First-principles data

When the reactant-side complex (gas-phase protolysis, Pt(OH)F5 + H2O → Pt(OH)2F4 + HF) (S = 1) is calculated with ωB97X-D3(BJ), the r_H–F (bond formed during the reaction) is 1.40 angstrom and the hydrogen-fluorine bond order from Mayer analysis for the bond that the reaction forms is 0.23. When the activated complex in the gas-phase protolytic reaction between MoF6 and HBr that yields MoBrF5 and HF (reaction path with 2S+1 = 1) is calculated with ωB97X-D3(BJ), the H···F separation in the nascent bond is 1.27 angstrom and the MBO(H···F) for the bond being formed is 0.29. We ran ωB97X-D3(BJ) on the product complex of the gas-phase protolysis InHF2 + H2 → InH2F + HF (singlet) and found that its r_H–F (bond formed during the reaction) is 1.02 angstrom and its hydrogen-fluorine bond order from Mayer analysis for the bond that the reaction forms is 0.70. We ran ωB97X-D3(BJ) on the activated complex in the gas-phase protolytic reaction between TiF4 and HBr that yields TiBrF3 and HF (reaction path with 2S+1 = 1) and found that its H···F separation in the nascent bond is 1.20 angstrom and its MBO(H···F) for the bond being formed is 0.38.